Calculated properties

Compound  Symmetry  Case  Method  Result  expt.
ZnNa2  Pnma, No. 62  -  r2SCAN+rVV10  theoretical VBM–CBM gap 0.00 eV  -
hexagonal TiBaS3  P6_3/mmc, No. 194  -  r2SCAN  absorption length at 30.4 nm (TDDFT) 45.1 nm; absorption length at 58.4 nm (TDDFT) 7.0 nm; 30.4 nm reflectivity calculated with time-dependent DFT 0.24 %; 58.4 nm reflectivity calculated with time-dependent DFT 22.0 %; ratio of the absorption depth at 30.4 nm to that at 58.4 nm 6.4  -
PdCoMnTi  F-43m, No. 216  -  r2SCAN  theoretical VBM–CBM gap 0.00 eV  -
Mg3Si6P8  P4332  -  r2SCAN+rVV10  mean atomic volume 20.9 Å^3/atom  -
SnHPO3  R3, No. 146  -  r2SCAN+rVV10  net magnetization 0.00 μ_B/atom  -
cubic SrCsCl3  Pm-3m, No. 221  -  r2SCAN+rVV10  mass per unit volume 3.05 g/cm^3; decomposition energy (negative if stable) 36 meV per atom; E_coh per atom 4.01 eV atom⁻¹  -
MoNbCsO6  P4_1, No. 76  -  r2SCAN  mean atomic volume 16.0 Å^3/atom  -
Be2Sc3Si2As  P-6m2, No. 187  -  r2SCAN+rVV10  mean atomic volume 16.5 Å^3/atom  -
AgAcBaO3  Pmmn, No. 59  -  r2SCAN  formation energy -2.43 eV atom⁻¹  -
ThNCl  P4/nmm  temperature: 300  Boltzmann equation in r2SCAN+rVV10  lattice thermal conductivity (κ_xx + κ_yy + κ_zz)/3 at 300 K (r2SCAN, BTE) 9.31 W/mK  -
ramsdellite TiO2  -  -  r2SCAN  high-frequency dielectric constant 5.73; lowest Γ-point optical vibrational wavenumber 58 cm^-1; highest phonon frequency at Γ with the non-analytical term correction 864 cm^-1; mean polar phonon frequency 201 cm^-1  TiO2 (rutile, P42/mnm): electronic permittivity = 7 (single crystal, direction not clearly stated)
Mg2TiPd3  P-3m1  -  PBEsol  formation energy -0.62 eV atom⁻¹  -
InBaO3  Pm-3m, No. 221  -  r2SCAN  formation energy -2.01 eV atom⁻¹  -
SnTl4O4  I4_1/a, No. 88  -  r2SCAN  net magnetization 0.00 μ_B/atom  -
CaBaNI  R-3m, No. 166  -  r2SCAN+rVV10  mass per unit volume 4.99 g/cm^3; decomposition energy (negative if stable) 82 meV per atom; E_coh per atom 4.00 eV atom⁻¹  -
HgI4  Cmcm, No. 63  -  r2SCAN+rVV10  formation energy -0.12 eV atom⁻¹  -